First-principles data

- YAu3P2 (Cm, no. 8): r2SCAN+rVV10 volume per atom 21.3 Å³ per atom
- HfGe3 (Cmcm): r2SCAN meta-GGA formation energy from the elements -0.31 eV atom⁻¹
- Hf3Pd4P4 (Pm, no. 6), (10-1) surface: r2SCAN meta-GGA surface energy σ 1.36 J/m²
- V2O5 (vanadium pentoxide) (P2_1/c, no. 14), element: Li: r2SCAN meta-GGA mean lithium binding energy at interstitial sites 3.59 eV, average Li intercalation voltage 3.59 V, ΔV/V0 on Li insertion 1.2 %, inserted Li per f.u. 0.5, E_hull of the Li-filled phase (that phase excluded from the hull) -1 meV/atom
- CoTe (cobalt(II) telluride) (P6_3/mmc, no. 194): r2SCAN+rVV10 volume per atom 18.3 Å³ per atom
- Cu2PtRuO5 (P2/m, no. 10): r2SCAN meta-GGA net magnetic moment μ 0.00 μB/atom
- Ni2ScNbO6 (P4/nmm, no. 129): r2SCAN+U ρ_calc 4.24 g cm⁻³, energy above the convex hull of competing phases 258 meV/atom
- CrTa3N6 (P-1, no. 2): r2SCAN meta-GGA theoretical smallest direct band-gap energy Eg,dir 0.07 eV